Calculated properties

Q: What does r2SCAN ΔSCF on r2SCAN+rVV10 geometries give for a C atom (bonded to 3 H and N; one of 6 alike) of intact adsorbed ZrCp(NMe2)3 on amorphous HfO2 with 6.7 OH per nm² (coverage 0.84 per nm²) (remark: not checked against measurements; one small patch, and a learned potential made the glass; a bond of the surface opens)?
A: The core-level C 1s binding-energy shift (relative to C bonded to 3 H and N in gaseous ZrCp(NMe2)3) is -0.93 eV, the initial-state part of the C 1s shift (relative to C bonded to 3 H and N in gaseous ZrCp(NMe2)3) is -0.16 eV and the final-state (screening) part of the C 1s shift (relative to C bonded to 3 H and N in gaseous ZrCp(NMe2)3) is -0.77 eV.